DFT results

| formula | symmetry | functional | result |
|---|---|---|---|
| ordered Cs0.5Rb0.5CuO | No. 38 | hybrid DFT (HSE06) | calculated E_g^dir 2.29 eV |
| Ag3MgCa2 | No. 166 | DFT-PBEsol | magnetic moment 0.0 Bohr magnetons per atom |